Simulation summary

Formula, Space group, System, Theory, Electronic DOS in a window of about ±0.2 eV centered on the Fermi energy [states/eV per atom], Spin polarization near the Fermi level [%], Largest atomic spin magnetic moment [μB]
(0001)-oriented C40 Si2V surface, #181, 10.6 Å film, r2SCAN, 0.414, -7.27, 1.454